Computed values

- magnesium zirconium nitride (MgZr3N) (Cmcm), neutral zirconium-site vacancy (15-fold site), simulation box of 30 atoms: HSE06 hybrid DFT density of states N(E) averaged over approximately EF ± 0.4 eV 0.489 states/eV per atom
- V7Zn (R-3m), Al substituting for Zn, 1 in 4: DFT (PBEsol) density of states N(E) averaged over approximately EF ± 0.4 eV 1.216 states/eV per atom